Calculated properties

Formula, Space group, System, Method, Result
RaTe, "Fm-3m, No. 225", -, r2SCAN+rVV10, net magnetic moment μ 0.0 μB/atom
Zr3AlSi2N, "Fd-3m, No. 227", -, r²SCAN, formation energy per atom -1.0 eV atom⁻¹
RhSbSe, "Pbca, No. 61", -, r²SCAN, mean atomic volume 20 Å3/atom
Sc2Zr3Te6, "P-31m, No. 162", -, LDA, spin-fluctuation repulsion μ_s 0.22
Ni2Ge3O8, "C2/m, No. 12", temperature: 300, HSE06, "four-phonon scattering fraction for heat-carrying phonons at 300 K (BTE, HSE06) 3.3 %; phonon mean-free-path at a normalised accumulated thermal conductivity of 0.5 at 300 K (Peierls–Boltzmann equation, HSE06) 98.3 nm"
TaRe, "Pm-3m, No. 221", -, r²SCAN, calculated density 18.84 g/cm3; cohesive energy of the solid 8.26 eV atom⁻¹; DOS at the Fermi level 0.207 per eV per atom
RhB, P63/mmc, (10-11) surface, r²SCAN, surface energy γ 2.0 J/m²
In3SbTe3, "Cm, No. 8", temperature: 300, r2SCAN+rVV10, c-axis lattice thermal conductivity at 300 K from the Boltzmann transport equation with r2SCAN 1.25 W/(m·K)
Ba3Sr2In2Se6, "R-3m, No. 166", -, HSE06, computed band gap E_g 1.3 eV
Sc3Os4In, "Im-3m, No. 229", -, r²SCAN, net magnetic moment μ 0.2 μB/atom
ordered Sc0.5Al0.5N, "Pna2_1, No. 33", -, "at 0 K, r2SCAN", largest clamped electro-optic coefficient 2.51 pm/V; largest clamped electro-optic figure of merit n³r/ε with ε along the field 1.98 pm/V; clamped n³r along the optimal direction 29.8 pm/V
ScTi4Ni4CuGe5, "R3m, No. 160", temperature: 300, r²SCAN, c-axis lattice thermal conductivity at 300 K from the Boltzmann transport equation with r2SCAN 11.32 W/(m·K); r2SCAN isotope effect P = (κ_pure − κ_nat)/κ_nat on the lattice thermal conductivity at 300 K 7.3 %
K2ZnV2O7, "P-42_1m, No. 113", temperature: 300, "Boltzmann equation in PET-MAD, on a structure that the potential relaxed and DFT didn't", "average κ_L at 300 K (MLIP, BTE) 0.85 W/(m·K); lattice thermal conductivity along the most conductive direction at 300 K from the Boltzmann transport equation with a machine-learned potential 1.00 W/(m·K); smallest eigenvalue of κ_lat (ML potential, phonon BTE, T = 300 K) 0.56 W/(m·K); MLIP-based Boltzmann-transport lattice thermal conductivity anisotropy (highest/lowest direction) at 300 K 1.79; average lattice thermal conductivity without isotope scattering at 300 K from the Boltzmann transport equation with a machine-learned interatomic potential 0.86 W/(m·K); average phonon linewidth-to-frequency ratio at 300 K from the Boltzmann transport equation with a machine-learned interatomic potential 6.97 %"
NaCoGeO4, "P2_1/m, No. 11", temperature: 300, r²SCAN, "LTC in the direction of easiest heat flow at 300 K from the phonon Boltzmann equation at the r2SCAN level 20.17 W/(m·K); average lattice thermal conductivity κ_L at 300 K without isotope scattering (Boltzmann transport equation, r2SCAN) 14.60 W/(m·K); Γ_4ph/Γ_total of heat-carrying phonons at 300 K (r2SCAN, BTE) 11.9 %; Λ_50 at 300 K (phonon BTE, r2SCAN) 29.0 nm; phononic thermal conductivity κ_ph parallel to the crystallographic a axis at 300 K from the BTE at the r2SCAN level 19.75 W/(m·K); lattice thermal conductivity along the b axis at 300 K (BTE, r2SCAN) 20.17 W/(m·K)"
ordered Sn0.5Ge0.5As, "R3m, No. 160", -, r2SCAN+rVV10, calculated density 5.36 g/cm3; energy above the convex hull of competing phases 62 meV/atom; cohesive energy of the solid 3.43 eV atom⁻¹; DOS at the Fermi level 0.06 per eV per atom
K4BeSb2, R-3m, temperature: 300, Boltzmann equation in r2SCAN+rVV10, "average κ_lat (r2SCAN+vdW, 300 K) 1.14 W/(m·K); smallest principal value of the lattice thermal conductivity tensor at 300 K from the Boltzmann transport equation with r²SCAN 1.14 W/(m·K); ratio of maximum to minimum directional lattice thermal conductivity at 300 K from the Boltzmann transport equation with the r2SCAN functional 1.01; mean relative spectral width of the phonon modes at 300 K from Boltzmann transport theory at the r²SCAN level 3.52 %; fraction of the phonon thermal conductivity carried by interband tunneling at 300 K (r2SCAN BTE) 8.04 %"